DFT results

PET-OMat-S (machine-learned potential) gives MnCN2 [R-3m] a formation energy per atom of -0.10 eV/atom.
DFT (PBEsol) predicts that Mg6Pd2Cu [P-3m1] has a formation energy per atom of -0.33 eV/atom.
hybrid DFT (HSE06) gives InSn2 [C2/m] (remark: doubtful: it includes the strain energy of another functional's geometry) a formation energy per atom of 0.12 eV/atom.
DFT (r2SCAN) predicts that CsHgBiF6 [P312] has a formation energy per atom of -2.32 eV/atom.
r²SCAN-L gives Nb3Pd2 [I4/mmm] a formation energy per atom of -0.23 eV/atom.
DFT (r2SCAN) gives CdHfZn4 [P6/mmm] a formation energy per atom of -0.17 eV/atom.
SevenNet-0 (machine-learned potential) predicts that Ti3Rh2NiGaAl2 [Amm2] has a formation energy per atom of -0.77 eV/atom.
PET-OMat-S (machine-learned potential) predicts that Y3Sb2Te [P-3m1] has a formation energy per atom of -1.26 eV/atom.